[r²SCAN] BaCaMg₈Y₂ (P3m1) (remark: doubtful: it includes the strain energy of another functional's geometry): energy of mixing from CaMg4Y and BaMg4Y in the P-6m2 structure = 3.538 meV/atom